* rhombohedral CrPdFe3Ni [R3m, rhombohedral]: AM05 (remark: doubtful: it includes the strain energy of another functional's geometry) ΔE_mix vs. F-43m CrPdNi4 and F-43m CrPdFe4 20.07 meV atom⁻¹
* orthorhombic CrPdFe2Ni2 [Imm2, orthorhombic]: PET-OMat-S (machine-learned potential) (remark: not the ground state; doubtful: the cell and its end members may not have kept one structure) ΔE_mix vs. F-43m CrPdNi4 and F-43m CrPdFe4 -7.779 meV atom⁻¹